When a Ga atom (bonded to 5 O; 3.85 Å from the defect) at an O vacancy holding one H (charge -1; as H on metal; the missing O was bonded to 3 In and 1 Zn; nearest metals Zn at 1.7 Å, In at 2.0 Å, In at 2.3 Å, In at 2.3 Å and Zn at 3.0 Å) in InGaZnO4 in the amorphous state is calculated with HSE06 on r2SCAN geometries (remark: such values missed their lab check; a learned potential made the glass; it may ionize in a larger cell; metals trap two of the electrons, and in HSE06 such forms are almost never as stable as charge +1), the quadrupole coupling C_Q of ⁷¹Ga is -7.8 MHz.